ScMg$_{2}$ZrCu$_{2}$Au$_{2}$ in P$\bar{4}$m2 by r2SCAN → G 38.0 GPa, elastic modulus 102 GPa, negative ratio of transverse to axial strain 0.34, mass density 8.44 g cm⁻³, B 106 GPa, universal anisotropy 0.99